Ce2N2Se [P-3m1], (10-11) surface, 9.1 Å film by HSE06 hybrid DFT -> specific surface energy 1.25 J m-2
In₂PAs [#29], (100) surface plane, 10.9 Å film by GAM (remark: doubtful: it includes the strain energy of another functional's geometry) -> specific surface energy 0.35 J m-2